First-principles data

* hydroxylated α-Al$_{2}$O$_{3}$(0001) (15.3 bridging OH/nm²), band of the bend of OH bonded to two Al (mixed with the bend of OH bonded to two Al and Hf; the 2nd highest in wavenumber of 4 such; 2 modes per cell) at the reacting site after the step O-H* + O-HfCl3* → (O)2HfCl2* + HCl (earlier: HfCl4 binds at O-H and loses Cl as HCl), 1.4 nm² supercell: PBEsol (remark: not checked against measurements; the product may have lower forms) absolute IR intensity A per cell (E-field perpendicular to the surface) 82 km/mol
* Si(001)-(2×1) surface terminated with hydrogen except at the reaction site, band of the Ge-H stretch of GeH bonded to Ge and two Si (one mode per cell) at the reacting site after the step AsH3(g) → AsH2* + H* (at the two atoms of one dimer (bare Ge and bare Ge)), 2.4 nm² supercell: rev-vdW-DF2 (remark: not checked against measurements; the product may have lower forms) absolute IR intensity A per cell (E-field perpendicular to the surface) 21 km/mol
* a-SiO$_{2}$ with 4.1 surface OH sites per nm², band of the antisymmetric Si-O stretch of OH bonded to Si (mixed with the bend of OH bonded to Si; motion of the slab's own bonds; one mode per cell) at the reacting site after the step O-H* + SiMe3Cl → O-SiMe3* + HCl, 1.5 nm² supercell: r2SCAN+rVV10 (remark: not checked against measurements; one small patch, and a learned potential made the glass; the product may have lower forms) absolute IR intensity A per cell (E-field perpendicular to the surface) 7.9 km/mol
* β-Si$_{3}$N$_{4}$(0001) with 6.0 NH$_{2}$/nm² and 6.0 NH/nm², band of the rock of NH2 bonded to Si (the 2nd highest in wavenumber of 3 such; one mode per cell) at the reacting site after the step N-H* + Hf(NMe2)4 → N-Hf(NMe2)3* + HNMe2, 1.5 nm² supercell: r2SCAN+rVV10 (remark: not checked against measurements; the product may have lower forms; less sure, as it couples to atoms that were held) absolute IR intensity A per cell (E-field perpendicular to the surface) 3.1 km/mol
* hydroxylated monoclinic HfO2(-111), with 2.3 terminal OH and 2.3 bridging OH per nm², band of the O-H stretch of hydrogen-bonded OH bonded to two Hf (the lower in wavenumber of 2 such; one mode per cell) at the reacting site before the step (O)2HfCl2* + H2O → (O)2HfCl(OH)* + HCl (earlier: HfCl4 binds at O-H and loses Cl as HCl, then the grafted group loses Cl as HCl to another O-H), 1.3 nm² cell: rev-vdW-DF2 (remark: not checked against measurements) absolute IR intensity A per cell (E-field perpendicular to the surface) 25 km/mol
* H/4H-SiC(000-1) with bilayer steps, band of the Si-H stretch of SiH bonded to three C (2 modes per cell) at the reacting site before the step H* + H* → H2(g) (at two neighbouring atoms of a step's edge (Si-H and Si-H); with very narrow terraces), 2.6 nm² supercell: r2SCAN+rVV10 (remark: not checked against measurements) absolute IR intensity A per cell (E-field perpendicular to the surface) 12 km/mol
* bare Ru(0001) surface, band of the C-H stretch of CH3 bonded to N (the 2nd highest in wavenumber of 5 such; 4 modes per cell) at the reacting site after the step Hf(NMe2)4 → Hf(NMe2)3* + NMe2*, 1.0 nm² supercell: r2SCAN+rVV10 (remark: not checked against measurements; the product may have lower forms) absolute IR intensity A per cell (E-field perpendicular to the surface) 41 km/mol
* H-passivated Ge(100)-2×1 surface made up of H–Ge–Ge–H dimers, band of the C-H stretch of CH2 bonded to C and N (mixed with the symmetric C-H stretch of CH3 bonded to N; antisymmetric C-H stretch of CH2 bonded to C and N; the lower in wavenumber of 2 such; one mode per cell) at the reacting site after the step Ge-H* + Hf(NEtMe)4 → Ge-Hf(NEtMe)3* + HNEtMe, 1.3 nm² supercell: r2SCAN+rVV10 (remark: not checked against measurements; this method's intensities are noisy on Si and Ge, and weak ones by twofold or more; the product may have lower forms) absolute IR intensity A per cell (E-field perpendicular to the surface) 0.1 km/mol